Calculated properties

At the r²SCAN level, V6CrFe2 [No. 164] shows an interband imaginary permittivity ε″ at 0.5 eV of 108, an interband imaginary permittivity ε″ at 0.75 eV of 75, an interband imaginary permittivity ε″ at 1 eV of 56, an interband imaginary permittivity ε″ at 1.25 eV of 42, an interband imaginary permittivity ε″ at 1.5 eV of 35 and an interband imaginary permittivity ε″ at 2 eV of 28.